AlCoNbLi (P4$_{2}$/mmc) | hybrid DFT (HSE06) | maximum local spin moment 1.611 Bohr magnetons